1. Lu2 O8 P1 V1 (space group I-4m2): r²SCAN (remark: doubtful: it includes the strain energy of another functional's geometry) mixing enthalpy with respect to I41/amd LuPO4 and I41/amd LuVO4 7.985 meV per atom